Simulation summary

r²SCAN predicts that ordered Cd₀.₂₅Zn₀.₇₅O [P4̄m2] (uniaxial strain ∥ [001]: -1%) (remark: without LO-TO splitting) has a highest optical phonon frequency at Γ of 536 cm-1.
PET-OMat-S (machine-learned potential) predicts that Pt6Si3Ge [C2/m] has a volume of 15.6 A^3/atom.